Q: What does r²SCAN+D3(BJ) give for C₁₄N₂H₆SeS in P1 (remark: doubtful: two programs disagree under rVV10)?
A: The a-axis lattice constant is 3.837 Å, the lattice constant b is 5.881 Å and the unit cell dimension c is 12.29 Å.

Task: estimate the GW (G0W0 from r²SCAN) result for SrPb₂Te₃ in P3̄m1.
Answer: theoretical VBM–CBM gap 1.8 eV

Task: estimate the r2SCAN result for BaYSb in I4/mmm.
Answer: a-axis lattice constant 4.920 Å, unit cell dimension c 18.04 Å, crystal density 5.293 g/cc, mean distance to the closest neighbouring atom 3.381 Å and average distance from Sb to its 4 nearest neighbors 3.256 Å

Q: What does r²SCAN+D3(BJ) give for the (010) surface of AgCu5 in Amm2 (6.6 Å film) (remark: doubtful: it includes the strain energy of another functional's geometry)?
A: The surface energy σ is 2.0 J m⁻².

Q: What does r2SCAN give for a Rh₃Al₄(0001) slab in R3̄m (film 6.7 angstroms in thickness)?
A: The mean distance to the closest neighbouring atom is 2.499 Å, the slab thickness d between the centres of the outermost atoms is 4.971 Å and the closest atom–atom distance is 2.486 Å.

Task: estimate the HSEsol result for dinickel silicide in Pmmn.
Answer: D(E) averaged from about 0.2 eV below to about 0.2 eV above EF 0.234 states/eV per atom

Q: What does SevenNet-l3i5+D3(BJ) (machine-learned potential) give for the Ba_Rb defect in Rb₂PdSe₂ in Immm (1 in every 16 substituted)?
A: The substitution energy E_sub is -1.6 eV.

Q: What does rVV10 give for a sheet of silicon(II) sulfide in Cmc2₁ (2L)?
A: The cleavage energy Ecl is 0.3 J m⁻².

Q: What does r2SCAN give for the Sn_Bi defect in RbK₂BiI₆ in R3 (1 in every 4 substituted)?
A: The total magnetization of the cell is 1 μ_B and the highest spin moment of any atom is 0.215 μ_B.

Task: estimate the r²SCAN+D3(BJ)-ATM result for Pt₃Se₄Te₂ in Cm.
Answer: volume per atom 22 Å^3/atom

Q: What does PET-MAD-S 1.6 (machine-learned potential) give for Cs₂BaI₄ in C2/m?
A: The E_f is -2.0 eV atom⁻¹.

Q: What does r2SCAN give for a Hf₃Zr₂Ti₂N₇(001) slab in C2/m (film 13.9 angstroms in thickness)?
A: The work function φ is 2.4 eV.

Task: estimate the HSE06 result for CdZn₂HgSTe₃ in Amm2.
Answer: hole eff. mass (directional harmonic avg.) 0.202 mₑ and ΔE_mix vs. Amm2 CdHg₃STe₃ and Amm2 CdZn₃STe₃ 6.660 meV atom⁻¹

Task: estimate the r2SCAN result for a NiPt(001) slab in I4₁/amd (film 7.6 angstroms in thickness) (remark: doubtful).
Answer: work function φ 5.3 eV

Q: What does PBEsol give for a (10-10) film of MgIn₂As₂ (approximately 10 Å thick, indexed in the ordered unit cell, with Tl on the outermost In sites)?
A: The mean distance to the closest neighbouring atom is 2.700 Å, the vertical distance between the top and bottom atoms is 10.91 Å and the minimum distance d_min from a substitution site to any atom in the rest of the slab is 2.860 Å.

Q: What does r2SCAN give for Ag8Al3 in C2/m?
A: The D(E) averaged from about 0.4 eV below to about 0.4 eV above EF is 0.257 states/eV per atom.

Q: What does HLE16 give for a RbMo₃Se₃(0001) slab in P6₃/m (film 11.2 angstroms in thickness)?
A: The work function φ is 5.0 eV.

Q: What does PBEsol give for the Hf_Zr (q = 0) defect (site 4 of 5) in HfZr₅NbN₇ in R3m (42 atoms per supercell, pure elements as reference)?
A: The E_f is 0.1 eV.

Q: What does HSE06 give for the Hᵢ (q = 0) defect in InTaOBr₄ in P1 (28 atoms per supercell, pure elements as reference) (remark: doubtful: it includes the strain energy of another functional's geometry)?
A: The E_f is 1.0 eV.

Q: What does HSE06 give for the Vac_As (q = 0) defect in Y₆SiAs₂Se₃ in C2/m (36 atoms per supercell, pure elements as reference) (remark: doubtful: it includes the strain energy of another functional's geometry)?
A: The E_f is 4.2 eV.

Task: estimate the r2SCAN result for a Hf₃Ni₂Zn₉(001) slab in Immm (film 10.9 angstroms in thickness).
Answer: work function φ 3.7 eV

Q: What does r2SCAN give for CdSn₃Te₄ in P4/mmm?
A: The volume per atom is 31 Å^3/atom.

Q: What does r2SCAN give for a rhombohedral holmium oxide fluoride(0001) slab (film 6.3 angstroms in thickness)?
A: The electron affinity χ is 3.7 eV.

Task: estimate the HSE06+D3 result for Mg₂Al₂Se₃Te₂ in P3̄m1.
Answer: electron band mass 0.31 mₑ